Simulation summary

crystal  space group  case  theory  calculated band gap [eV]  lab value
VPbO2  R-3m  -1% uniaxial strain along [11-20]  DFT (LDA)  0.00  -
InGaP2  Cmmm  -  DFT (LDA)  0.79  InGaP2 (phase not stated): band gap 1.83 eV (p-type layer in tandem cell)